Calculated properties

We ran r2SCAN on Ca on the Gd site in Heusler GdPd2In (substituted fraction x = 1/8) and found that its substitution energy E_sub is 0.45 eV.
When TaMoSe4 in Cm, monoclinic is calculated with PBEsol (remark: doubtful: it includes the strain energy of another functional's geometry), the ΔEf is -0.77 eV per atom.
When Pb on the Sn site (site 3 of 3) in Bi2Sn3As6 in Cm, monoclinic (substituted fraction x = 1/9) is calculated with r2SCAN (remark: doubtful: this method may have relaxed the cell to another structure than the given one), the density of states N(E) averaged over approximately EF ± 0.4 eV is 0.231 states/eV per atom.
We ran HSE06 on the Zr2PdGe2 (100) surface in P4/mbm, tetragonal (slab thickness = 9.9 Å) (remark: doubtful: it includes the strain energy of another functional's geometry) and found that its E_surf is 1.93 J/m^2.
When the CaNiSi3 (100) surface in I4mm, tetragonal (slab thickness = 4.0 Å) is calculated with HSE06, the computed bandgap energy is 0.00 eV.
We ran r2SCAN+rVV10 on the full-Heusler TiNi2Sn (110) surface (slab thickness = 8.5 Å) (remark: doubtful) and found that its density of states N(E) averaged over approximately EF ± 0.2 eV is 0.804 states/eV per atom.
When the La3Bi2Te (11-20) surface in P-3m1, trigonal (slab thickness = 6.9 Å) is calculated with PBEsol, the E_surf is 0.96 J/m^2.
When a neutral missing Ca atom in Ca3TlN in Pm-3m, cubic (calculated in a cell of 40 atoms) is calculated with optB88-vdW, the density of states N(E) averaged over approximately EF ± 0.4 eV is 0.695 states/eV per atom.
When Mg3Y4Co2 in P2/m, monoclinic is calculated with PBEsol, the ΔEf is -0.16 eV per atom.
We ran r2SCAN-L on GaBiSe2Te in P3m1, trigonal and found that its density of states N(E) averaged over approximately EF ± 0.4 eV is 0.087 states/eV per atom.
We ran HSE06 on Ba4Mg4Pb3Ge in I4mm, tetragonal and found that its density of states N(E) averaged over approximately EF ± 0.4 eV is 0.112 states/eV per atom and its mixing energy relative to BaMgPb and BaMgGe in the P4/nmm structure is 11.40 meV per atom.
We ran r2SCAN on a neutral missing Zr atom in CuZr2Sb3 in P-4m2, tetragonal (24-atom supercell, referenced to the pure elements) and found that its defect formation enthalpy ΔHf is 3.18 eV.
When a neutral O interstitial in Sr2ScRuO6 in R-3 (30-atom cell) is calculated with r2SCAN (remark: not the ground state), the cell spin magnetic moment is 9 μ_B and the max. atomic spin moment ms is 1.733 μ_B.
We ran vdW-DF2 on the Pb2Sn4S3Se3 (110) surface in P2/m, monoclinic (slab thickness = 7.2 Å) and found that its ionization potential is 5.20 eV.
We ran r2SCAN on Zr8Pt2InGa5 in I4/mmm, tetragonal (remark: doubtful: the cells may differ in a second way, such as a distortion that only some of them made, so their differences needn't come from the stated change) and found that its density of states N(E) averaged over approximately EF ± 0.4 eV is 0.630 states/eV per atom and its mixing energy relative to Zr4PtIn3 and Zr4PtGa3 in the P4/mmm structure is 6.040 meV per atom.
When the V3Mo2 (11-20) surface in R-3m, rhombohedral (slab thickness = 6.3 Å) is calculated with PET-MAD-S 1.6 (machine-learned potential), the E_surf is 2.96 J/m^2.
When Rh3Pt in I4/mmm is calculated with PBEsol, the density of states N(E) averaged over approximately EF ± 0.4 eV is 1.477 states/eV per atom.
When a neutral Mo-on-V antisite in VMo3Ga2C2 in P3m1 (32-atom cell) is calculated with OFR2, the density of states N(E) averaged over approximately EF ± 0.4 eV is 0.600 states/eV per atom.
We ran vdW-DF3-opt2 on the Ba2AuSe (100) surface in Cmcm, orthorhombic (slab thickness = 11.3 Å) (remark: doubtful) and found that its density of states N(E) averaged over approximately EF ± 0.2 eV is 0.647 states/eV per atom.
We ran r2SCAN+D4 on a neutral missing Si atom in alpha-quartz SiO2 in P3121, trigonal (calculated in a cell of 27 atoms) and found that its cell spin magnetic moment is 4 μ_B and its max. atomic spin moment ms is 0.830 μ_B.
We ran PBEsol on the Ta2NbRu3 (110) surface in P4/mmm, tetragonal (slab thickness = 6.4 Å) (remark: doubtful) and found that its density of states N(E) averaged over approximately EF ± 0.2 eV is 0.750 states/eV per atom.
We ran PBEsol on a neutral Mn vacancy (4-fold site) in Mn7CdO12 in Im-3 (40-atom cell) and found that its density of states N(E) averaged over approximately EF ± 0.4 eV is 0.300 states/eV per atom, its spin polarisation in the vicinity of the Fermi level is 25.38 %, its cell spin magnetic moment is 46.9 μ_B and its max. atomic spin moment ms is 3.416 μ_B.
When a (11-20) film of BaZnGe (~9 Å thick, outermost Ba replaced by Ca) is calculated with r2SCAN-L, the ionization potential is 3.87 eV.
When Au on the Zn site in monoclinic ZnWO4 (substituted fraction x = 1/4) is calculated with r2SCAN, the cell spin magnetic moment is 1 μ_B and the max. atomic spin moment ms is 0.502 μ_B.